Simulation summary

| Compound | Case | Theory | Result |
|---|---|---|---|
| neutral Pd atom interacting with a neutral Bi atom in vacuum | most stable electronic state found within the spin-unrestricted approach | scalar-relativistic r2SCAN | ⟨S²⟩(R = 0.4 Å) 0.76; ⟨S²⟩(R = 0.45 Å) 0.75; ⟨S²⟩(R = 0.5 Å) 0.75; ⟨S²⟩(R = 0.6 Å) 1.76; ⟨S²⟩(R = 0.7 Å) 0.76; ⟨S²⟩(R = 0.8 Å) 0.75 |
| neutral B atom interacting with a neutral O atom in vacuum | most stable electronic state found within the spin-unrestricted approach | scalar-relativistic r2SCAN | ⟨S²⟩(R = 0.6 Å) 0.75; ⟨S²⟩(R = 0.7 Å) 0.75; ⟨S²⟩(R = 0.8 Å) 0.76; ⟨S²⟩(R = 0.9 Å) 0.76; ⟨S²⟩(R = 1 Å) 0.76 |
| neutral Li atom interacting with a neutral Cs atom in vacuum | most stable electronic state found within the spin-unrestricted approach | scalar-relativistic r2SCAN | ⟨S²⟩(R = 2.4 Å) 0.10; ⟨S²⟩(R = 2.6 Å) 0.00; ⟨S²⟩(R = 2.8 Å) 0.00; ⟨S²⟩(R = 3 Å) 0.00 |
| an isolated pair of neutral Se and Hg atoms | lowest electronic state found, spin-unrestricted | scalar-relativistic r2SCAN | ⟨S²⟩(R = 0.35 Å) 1.00; ⟨S²⟩(R = 0.4 Å) 2.00; ⟨S²⟩(R = 0.45 Å) 2.02; ⟨S²⟩(R = 0.5 Å) 0.00; ⟨S²⟩(R = 0.6 Å) 0.77; ⟨S²⟩(R = 0.7 Å) 0.71 |
| an isolated pair of neutral Ga and Se atoms | lowest electronic state found, spin-unrestricted | scalar-relativistic r2SCAN | ⟨S²⟩(R = 0.6 Å) 0.75; ⟨S²⟩(R = 0.7 Å) 0.76; ⟨S²⟩(R = 0.8 Å) 0.75; ⟨S²⟩(R = 0.9 Å) 0.75; ⟨S²⟩(R = 1 Å) 0.75; ⟨S²⟩(R = 1.1 Å) 0.75 |
| neutral Y atom interacting with a neutral Pb atom in vacuum | most stable electronic state found within the spin-unrestricted approach | scalar-relativistic r2SCAN | ⟨S²⟩(R = 1.4 Å) 0.75; ⟨S²⟩(R = 1.5 Å) 0.75; ⟨S²⟩(R = 1.6 Å) 0.75; ⟨S²⟩(R = 1.8 Å) 0.76; ⟨S²⟩(R = 2 Å) 0.77; ⟨S²⟩(R = 2.2 Å) 0.79 |
| neutral Zr atom interacting with a neutral Ag atom in vacuum | most stable electronic state found within the spin-unrestricted approach | scalar-relativistic r2SCAN | ⟨S²⟩(R = 1.3 Å) 3.77; ⟨S²⟩(R = 1.4 Å) 3.77; ⟨S²⟩(R = 1.5 Å) 3.77; ⟨S²⟩(R = 1.6 Å) 3.76; ⟨S²⟩(R = 1.8 Å) 3.76; ⟨S²⟩(R = 2 Å) 3.76 |
| neutral Te atom interacting with a neutral I atom in vacuum | most stable electronic state found within the spin-unrestricted approach | scalar-relativistic r2SCAN | ⟨S²⟩(R = 2.4 Å) 0.76 |
| neutral Na atom interacting with a neutral Se atom in vacuum | most stable electronic state found within the spin-unrestricted approach | scalar-relativistic r2SCAN | ⟨S²⟩(R = 0.5 Å) 0.75; ⟨S²⟩(R = 0.6 Å) 0.76; ⟨S²⟩(R = 0.7 Å) 0.76; ⟨S²⟩(R = 0.8 Å) 0.76; ⟨S²⟩(R = 0.9 Å) 0.76; ⟨S²⟩(R = 1 Å) 0.76 |
| an isolated pair of neutral Na and W atoms | lowest electronic state found, spin-unrestricted | scalar-relativistic r2SCAN | ⟨S²⟩(R = 0.25 Å) 0.77; ⟨S²⟩(R = 0.3 Å) 3.75; ⟨S²⟩(R = 0.35 Å) 3.75; ⟨S²⟩(R = 0.4 Å) 3.75; ⟨S²⟩(R = 0.45 Å) 3.76; ⟨S²⟩(R = 0.5 Å) 3.76 |
| neutral Si atom interacting with a neutral Zr atom in vacuum | most stable electronic state found within the spin-unrestricted approach | scalar-relativistic r2SCAN | ⟨S²⟩(R = 1.8 Å) 2.01; ⟨S²⟩(R = 2 Å) 2.02; ⟨S²⟩(R = 2.2 Å) 0.73 |
| an isolated pair of neutral Li and Ag atoms | lowest electronic state found, spin-unrestricted | scalar-relativistic r2SCAN | ⟨S²⟩(R = 0.35 Å) 0.00; ⟨S²⟩(R = 0.4 Å) 0.00; ⟨S²⟩(R = 0.45 Å) 0.00; ⟨S²⟩(R = 0.5 Å) 0.00; ⟨S²⟩(R = 0.6 Å) 0.00; ⟨S²⟩(R = 0.7 Å) 0.00 |
| neutral Hf atom interacting with a neutral Au atom in vacuum | most stable electronic state found within the spin-unrestricted approach | scalar-relativistic r2SCAN | ⟨S²⟩(R = 0.45 Å) 3.76; ⟨S²⟩(R = 0.5 Å) 0.76; ⟨S²⟩(R = 0.6 Å) 0.75; ⟨S²⟩(R = 0.7 Å) 0.76; ⟨S²⟩(R = 0.8 Å) 3.77; ⟨S²⟩(R = 0.9 Å) 3.76 |
| neutral C atom interacting with a neutral Re atom in vacuum | most stable electronic state found within the spin-unrestricted approach | scalar-relativistic r2SCAN | ⟨S²⟩(R = 1.1 Å) 3.76; ⟨S²⟩(R = 1.2 Å) 3.76; ⟨S²⟩(R = 1.3 Å) 3.77; ⟨S²⟩(R = 1.4 Å) 3.78; ⟨S²⟩(R = 1.5 Å) 3.79 |
| neutral Y atom interacting with a neutral Ag atom in vacuum | most stable electronic state found within the spin-unrestricted approach | scalar-relativistic r2SCAN | ⟨S²⟩(R = 0.3 Å) 2.03; ⟨S²⟩(R = 0.35 Å) 2.02; ⟨S²⟩(R = 0.4 Å) 0.78; ⟨S²⟩(R = 0.45 Å) 2.03; ⟨S²⟩(R = 0.5 Å) 1.01; ⟨S²⟩(R = 0.6 Å) 6.01 |
| neutral Zr atom interacting with a neutral Au atom in vacuum | most stable electronic state found within the spin-unrestricted approach | scalar-relativistic r2SCAN | ⟨S²⟩(R = 0.35 Å) 0.75; ⟨S²⟩(R = 0.4 Å) 3.76; ⟨S²⟩(R = 0.45 Å) 3.76; ⟨S²⟩(R = 0.5 Å) 8.75; ⟨S²⟩(R = 0.6 Å) 8.75; ⟨S²⟩(R = 0.7 Å) 3.77 |
| neutral Ti atom interacting with a neutral Os atom in vacuum | most stable electronic state found within the spin-unrestricted approach | scalar-relativistic r2SCAN | ⟨S²⟩(R = 0.7 Å) 0.00; ⟨S²⟩(R = 0.8 Å) 0.00; ⟨S²⟩(R = 0.9 Å) 0.00; ⟨S²⟩(R = 1 Å) 0.00; ⟨S²⟩(R = 1.1 Å) 0.00; ⟨S²⟩(R = 1.2 Å) 0.00 |
| neutral Ni atom interacting with a neutral In atom in vacuum | most stable electronic state found within the spin-unrestricted approach | scalar-relativistic r2SCAN | ⟨S²⟩(R = 0.3 Å) 0.75; ⟨S²⟩(R = 0.35 Å) 3.77; ⟨S²⟩(R = 0.4 Å) 0.76; ⟨S²⟩(R = 0.45 Å) 3.75; ⟨S²⟩(R = 0.5 Å) 3.76; ⟨S²⟩(R = 0.6 Å) 0.76 |
| neutral Co atom interacting with a neutral Ge atom in vacuum | most stable electronic state found within the spin-unrestricted approach | scalar-relativistic r2SCAN | ⟨S²⟩(R = 0.25 Å) 0.76; ⟨S²⟩(R = 0.3 Å) 3.75; ⟨S²⟩(R = 0.35 Å) 0.75; ⟨S²⟩(R = 0.4 Å) 0.76; ⟨S²⟩(R = 0.45 Å) 0.76; ⟨S²⟩(R = 0.5 Å) 0.76 |
| neutral Ne atom interacting with a neutral Cs atom in vacuum | most stable electronic state found within the spin-unrestricted approach | scalar-relativistic r2SCAN | ⟨S²⟩(R = 3.25 Å) 0.75 |
| neutral Na atom interacting with a neutral Al atom in vacuum | most stable electronic state found within the spin-unrestricted approach | scalar-relativistic r2SCAN | ⟨S²⟩(R = 1.4 Å) 2.04; ⟨S²⟩(R = 1.5 Å) 2.04; ⟨S²⟩(R = 1.6 Å) 2.04; ⟨S²⟩(R = 1.8 Å) 2.03; ⟨S²⟩(R = 2 Å) 2.01; ⟨S²⟩(R = 2.2 Å) 2.01 |
| neutral Ti atom interacting with a neutral Kr atom in vacuum | most stable electronic state found within the spin-unrestricted approach | scalar-relativistic r2SCAN | ⟨S²⟩(R = 2 Å) 6.00; ⟨S²⟩(R = 2.2 Å) 6.00; ⟨S²⟩(R = 2.4 Å) 6.00; ⟨S²⟩(R = 2.6 Å) 6.00; ⟨S²⟩(R = 2.8 Å) 6.00; ⟨S²⟩(R = 3 Å) 6.00 |
| neutral Mn atom interacting with a neutral Zn atom in vacuum | most stable electronic state found within the spin-unrestricted approach | scalar-relativistic r2SCAN | ⟨S²⟩(R = 1.2 Å) 1.00; ⟨S²⟩(R = 1.3 Å) 4.27; ⟨S²⟩(R = 1.4 Å) 4.32; ⟨S²⟩(R = 1.5 Å) 4.33; ⟨S²⟩(R = 1.6 Å) 8.94; ⟨S²⟩(R = 1.8 Å) 8.98 |
| neutral O atom interacting with a neutral Ba atom in vacuum | most stable electronic state found within the spin-unrestricted approach | scalar-relativistic r2SCAN | ⟨S²⟩(R = 0.2 Å) 2.00; ⟨S²⟩(R = 0.25 Å) 1.01; ⟨S²⟩(R = 0.3 Å) 2.00; ⟨S²⟩(R = 0.35 Å) 2.00; ⟨S²⟩(R = 0.4 Å) 2.01; ⟨S²⟩(R = 0.45 Å) 1.01 |